DFT results

Task: estimate the DFT-r2SCAN result for Ge$_{2}$Si$_{2}$C in Imm2 ((100) in-plane biaxial strain of -2.4%).
Answer: density of states within about 0.2 eV of the Fermi level 0.051 states/eV per atom, energy relative to the unstrained cell 14.31 meV/atom and mean in-plane stress, positive in tension -5.817 GPa

Q: What does rVV10 give for Al$_{4}$Co$_{3}$ in I4/mmm ((001) in-plane biaxial strain of -0.75%)?
A: The density of states within about 0.2 eV of the Fermi level is 0.527 states/eV per atom, the spin polarisation near the Fermi level is -17.13 %, the largest spin moment on one atom is 1.059 μB, the magnetocrystalline anisotropy (positive for an easy axis) is -0.084 meV/atom, the magnetocrystalline anisotropy per volume (positive for an easy axis) is -1.067 MJ/m³ and the orbital moment of the most magnetic element is 0.039 μB.

Task: estimate the DFT-HSE06 result for PbS in Pm-3m.
Answer: density of states within about 0.2 eV of the Fermi level 0.112 states/eV per atom

Q: What does DFT-PBEsol give for Sn$_{4}$NiPd$_{2}$ in R$\bar{3}$m (+1.5% [1$\bar{1}$00] uniaxial strain)?
A: The density of states within about 0.2 eV of the Fermi level is 0.371 states/eV per atom, the energy relative to the unstrained cell is 1.101 meV/atom and the uniaxial stress, positive in tension is 1.165 GPa.